Computed values

Compound  System  Method  Remark  Result
clean Ru(0001) surface  reaction Ru(EtCp)(NC4H4) → C11H12NRu* + H* (by C-H scission; Ru(EtCp)(NC4H4) = (ethylcyclopentadienyl)(pyrrolyl)ruthenium) at a full inhibitor layer of acetylacetone (enol) (bound by Hacac → C5H7O2* + ½ H2; 2.5 per nm²), 1.57 nm² cell  rev-vdW-DF2//r²SCAN+rVV10  not checked against measurements; a spectator ligand has slipped on or left its metal; an unconfirmed saddle; other bonds change too; the inhibitors move aside, over an unknown barrier; the top may be a constrained point on the way into the layer  saddle-point energy relative to the isolated reactants 1.28 eV; energy barrier with respect to the adsorbed state 2.10 eV; transition-state energy difference between the inhibited and uninhibited surfaces (inhibited − uninhibited, each at its best site) 4.34 eV
a-SiO₂ with a surface OH coverage of 4.1 per nm²  reaction O-[C3H9Si]* + HfCp2Me2 → O-Hf(C5H5)2Me* + [C3H9Si]Me (HfCp2Me2 = bis(cyclopentadienyl)dimethylhafnium) at a full inhibitor layer of (dimethylamino)trimethylsilane (bound by SiMe3(NMe2) + H* → SiC3H9* + C2H7N; 2.8 per nm²), less one molecule per cell,, 1.45 nm² cell  ωB97M-V//r²SCAN+rVV10  not checked against measurements; an unconfirmed saddle; one patch of a glass that a learned potential made; the slab has a lower form  saddle-point energy relative to the isolated reactants 1.28 eV; energy barrier with respect to the adsorbed state 2.16 eV
clean W(110) surface  reaction MoCl5 → MoCl4* + Cl* at a full inhibitor layer of acetylacetone (enol) (bound by Hacac → C5H7O2* + ½ H2; 2.7 per nm²), less one molecule per cell,, 1.48 nm² cell  r²SCAN+rVV10  not checked against measurements; from a constrained structure, not a true saddle; other bonds change too  saddle-point energy relative to the isolated reactants -6.39 eV; energy barrier with respect to the adsorbed state 0.38 eV; transition-state energy difference between the inhibited and uninhibited surfaces (inhibited − uninhibited, each at its best site) 0.37 eV
clean TiN(100) surface  reaction RuCp2 → C10H9Ru* + H* (by C-H scission, with the H going to the surface's N; RuCp2 = bis(cyclopentadienyl)ruthenium) at a full inhibitor layer of acetic acid (bound by AcOH → C2H3O2* + ½ H2; 5.6 per nm²), less one molecule per cell,, 1.78 nm² cell  optB88-vdW//r²SCAN+rVV10  not checked against measurements  saddle-point energy relative to the isolated reactants 0.71 eV; energy barrier with respect to the adsorbed state 1.93 eV; transition-state energy difference between the inhibited and uninhibited surfaces (inhibited − uninhibited, each at its best site) 0.40 eV; ΔE, separated reactants → adsorbed products 0.49 eV
a-HfO₂ with a surface OH coverage of 6.7 per nm²  reaction Ru(tmm)(CO)3 → Ru(tmm)(CO)2* + CO (Ru(tmm)(CO)3 = tricarbonyl(trimethylenemethane)ruthenium) at a full inhibitor layer of bis(dimethylamino)dimethylsilane (bound by SiMe2(NMe2)2 + H* → SiC4H12N* + C2H7N; 1.7 per nm²), less one molecule per cell,, 1.19 nm² cell  optB88-vdW//r²SCAN+rVV10  not checked against measurements; a spectator ligand has slipped on or left its metal; one patch of a glass that a learned potential made  saddle-point energy relative to the isolated reactants 0.62 eV; energy barrier with respect to the adsorbed state 1.67 eV; transition-state energy difference between the inhibited and uninhibited surfaces (inhibited − uninhibited, each at its best site) 0.05 eV
amorphous Si3N4 with 4.3 NH2 and 4.3 NH per nm²  reaction N-H* + HfCl4 → N-HfCl3* + HCl at a full inhibitor layer of dichlorodimethylsilane (bound by SiMe2Cl2 + H* → SiC2H6Cl* + HCl; 2.6 per nm²), 1.16 nm² cell  optB88-vdW//r²SCAN+rVV10  not checked against measurements; its edge-sharing tetrahedra may be unusually reactive; one patch of a glass that a learned potential made; the slab has a lower form  saddle-point energy relative to the isolated reactants 0.76 eV; energy barrier with respect to the adsorbed state 1.49 eV; transition-state energy difference between the inhibited and uninhibited surfaces (inhibited − uninhibited, each at its best site) 1.99 eV; ΔE, separated reactants → adsorbed products -0.09 eV; reaction energy from the separated reactants to the separated products 0.28 eV
clean Cu(111) surface  reaction AlMe3 → C3H8Al* + H* (by C-H scission; AlMe3 = trimethylaluminium) at a full inhibitor layer of butanethiol (bound by BuSH → C4H9S* + ½ H2; 6.1 per nm²), 1.48 nm² cell  rev-vdW-DF2//r²SCAN+rVV10  not checked against measurements; a structure isn't fully relaxed; from a constrained structure, not a true saddle; includes a rearrangement of the surface; the inhibitors move aside, over an unknown barrier  saddle-point energy relative to the isolated reactants 3.05 eV; energy barrier with respect to the adsorbed state 3.36 eV; transition-state energy difference between the inhibited and uninhibited surfaces (inhibited − uninhibited, each at its best site) 2.72 eV
amorphous Al2O3 with 7.2 OH per nm²  reaction O-H* + MoO2Cl2 → O-MoO2Cl* + HCl at a full inhibitor layer of pyridine (bound by pyridine → pyridine*; 0.9 per nm²), 1.11 nm² cell  r²SCAN+rVV10  not checked against measurements; one patch of a glass that a learned potential made; the slab has a lower form  saddle-point energy relative to the isolated reactants -0.94 eV; energy barrier with respect to the adsorbed state 0.83 eV; reaction energy from the separated reactants to the separated products -1.09 eV
bare Mo(110)  reaction Mo(CO)6 → Mo(CO)5* + CO* at a full inhibitor layer of trimethoxy(phenyl)silane (bound by SiPh(OMe)3 → SiC9H13O3* + ½ H2; 1.3 per nm²), less one molecule per cell,, 1.54 nm² cell  r²SCAN+rVV10  not checked against measurements; from a constrained structure, not a true saddle  saddle-point energy relative to the isolated reactants -5.48 eV; transition-state energy difference between the inhibited and uninhibited surfaces (inhibited − uninhibited, each at its best site) -0.16 eV